Simulation summary

tantalum(IV) carbide in Fm-3m, free-standing 0.63 nm thick (110) film, thickness of 4 atomic planes
functional: PBEsol + non-self-consistent spin-orbit coupling on rescaled r²SCAN geometries
density of states at the Fermi level: 0.366 states/(eV atom)

wolfram in Im-3m, free-standing 1.12 nm thick (110) film, thickness: 5 atomic layers, adsorbate: F (ordered, top side only), coverage: 7 atoms/nm²
functional: PBEsol on rescaled r²SCAN geometries
electronic density of states D(E_F) per atom of the conducting material: 0.642 states/(eV atom)

molybdenum in Im-3m, randomly placed Pd atoms on Mo sites, concentration of 3.0 per 100 host sites
functional: PBEsol
density of states at the Fermi level: 0.63 states/(eV atom)

elemental rhodium in Fm-3m, randomly placed Pd atoms on Rh sites, concentration of 5.8 per 100 host sites
functional: LDA on PBEsol geometries
density of states at the Fermi level: 1.3 states/(eV atom)